Within HSE06+BSE, rhombohedral LaAlO3 (R-3c) (-1.6% uniaxial strain along [0001]) is found to have a real part of the complex refractive index at 589 nm with excitonic effects of 2.148. When unstrained LaAlO3 (R-3c) is measured, the refractive index is 2 (single crystal, at 611 nm).
YCuZnAl2 (I4mm, No. 107) was studied in GGA-PBEsol, where its bulk modulus B equals 96 GPa.
Within PET-OMat-S (machine-learned potential), NaGaBr3 (C2/m, No. 12) (remark: doubtful: it relaxed to a cell whose proportions differ from the given one's by over 8%) is found to have an atomic volume of 38.0 Å³/atom.
Within MACE-MPA-0 (machine-learned potential), MgAl2SiO6 (R-3, No. 148) is found to have an atomic volume of 9.2 Å³/atom.